Calculated properties

optB88-vdW run on Sn7Se2Te5 (C2/m) finished: calculated band gap = 0.00 eV
HSE06+D3(BJ) run on I2BrF (C2/m) finished: heat of formation = -0.68 eV atom⁻¹
PET-OMat-S (machine-learned potential) run on Y3IrCu2Al3 (P-62m) (remark: without LO-TO splitting) finished: maximum zone-center phonon frequency (no LO-TO splitting) = 303 cm-1
rVV10 run on IBr (P21/c), on the lattice of ICl finished: calculated min. direct gap = 1.226 eV
DD-RSH-CAM+SOC run on RbScTe2 (R-3m), -1% uniaxial strain along [1-100] finished: calculated min. direct gap = 2.284 eV
optB88-vdW run on CdZrO3 (Pnma) (remark: doubtful: it includes the strain energy of another functional's geometry) finished: heat of formation = -2.88 eV atom⁻¹
PET-OMat-S (machine-learned potential) run on Cd2Zn5S5Te2 (R3m) finished: elastic stiffness coefficient c44 = 20.05 GPa, VRH Poisson's ratio = 0.312, longitudinal sound speed in the polycrystalline material = 4.223 km s⁻¹, polycrystalline shear wave velocity = 2.207 km s⁻¹, elastic Debye temperature θD = 253.2 K
DFT (PBEsol) run on LaInGe (C2/m) finished: volume = 24.8 Å^3/atom